Simulation summary

* 4H-SiC, vanadium-on-Si substitution next to F at an interstitial site, 4H polytype, charge -1, spin 1/2, on the hexagonal site of Si, about Cs symmetry, nucleus: C with 3 Si at 1.85 to 1.87 Å and 1 V at 1.99 Å, 1.99 Å from the atom with the most spin: PBEsol on HSE06 geometries (remark: a mean over unlike nuclei or directions) A$_{iso}$(¹³C) -13.4 MHz, dipolar ¹³C hyperfine coupling constant T (A∥ = a$_{iso}$ + 2T) -1.39 MHz, net unpaired spin inside the atomic Voronoi polyhedron 0.009 electrons
* cubic diamond (C), substitutional Ti dopant (Ti$_\text{C}$), charge +1, spin 1/2, about C1 symmetry, nucleus: C with 4 C at 1.52 to 1.55 Å, 3.86 Å from the atom with the most spin, the lower in isotropic coupling's size of 2 such: PBEsol on HSE06 geometries A$_{iso}$(¹³C) 7.76 MHz, dipolar ¹³C hyperfine coupling constant T (A∥ = a$_{iso}$ + 2T) 2.90 MHz, net unpaired spin inside the atomic Voronoi polyhedron 0.021 electrons